First-principles data

Within DFT-HSE06, the yttrium-magnesium pair (Y$_{\mathrm{Al}}$–Mg$_{\mathrm{Al}}$) in wurtzite aluminum nitride (charge 0, spin 1/2, about Cs symmetry, nucleus: Al with 4 N at 1.87 to 1.90 Å, 4.52 Å from the atom with the most spin, mean of 2 alike) (remark: the sign means little, as η is near 1) is found to have a quadrupole coupling eQVzz/h of ²⁷Al of -2.22 MHz and a field-gradient asymmetry η of 0.95.
Within r2SCAN on HSE06 geometries, a nickel interstitial (Ni$_{\mathrm{i}}$) in corundum (alumina) (charge -1, spin 1/2, about C1 symmetry, nucleus: Al with 5 O at 1.83 to 2.07 Å and 1 Ni at 2.28 Å, 2.28 Å from the atom with the most spin) (remark: this charge is never the stable one) is found to have a quadrupole coupling eQVzz/h of ²⁷Al of -11.4 MHz and a net spin on the atom (in its Voronoi cell) of 0.110 electrons.